hexagonal NbReSe4 (P-6m2, #187) was studied in vdW-DF-cx (remark: doubtful: it includes the strain energy of another functional's geometry), where its ΔE_f equals -0.47 eV atom⁻¹.

Within PBE+U, Mn7Co5O16 (C2) is found to have an average volume per atom of 10.7 Å³ per atom.

Ga2AlP3 (Cmc21) (Cmc21 order with 56% unlike pairs) was studied in HSE06@PBE, where its calculated band gap equals 2.31 eV.

Within r2SCAN, tetragonal SrAl2SnO6 (P4/mmm, #123) is found to have a near-Fermi-level density of states (DOS, window half-width ≈ 0.2 eV) of 0.222 states/eV per atom.

Within PBE, orthorhombic GeSnO4 (Cmmm, #65) (remark: doubtful) is found to have a mean electronic dielectric constant ε_∞ of 4.915.

tetragonal Pb2TiSnO6 (P4/mmm, #123) was studied in mBJ (remark: doubtful), where its electron band mass equals 0.95 m_0.

Within PBE, trigonal Si5Ge7 (P3, #143) is found to have a crystal density of 4.046 g/cc, a mean distance to the closest neighbouring atom of 2.407 Å, a cell length a of 6.857 Å, a c lattice constant of 6.540 Å and a mean Si-site bond distance (CN = 4) of 2.414 Å.

Within r2SCAN, orthorhombic Sr2ZrTiO6 (Pmm2, #25) (at p = 8 GPa) is found to have a maximum first-shell Sr–neighbour separation r_max of 3.054 Å and a (V − V_0)/V_0 of -4.615 %.